Formula & Symmetry & Theory & Remark & Largest site-resolved magnetic moment [Bohr magnetons] & Magnetisation μ$_{0M}$ [T] & abs(P(E$_F$)) [%] & Energy by which FM order is favored over the best competing order [meV per magnetic atom] \\
\hline
Ca$_2$Ir$_2$Cd & Immm & r²SCAN & the magnetic order is undecided & 0.31 & 0.00 & 0.0 & -2 \\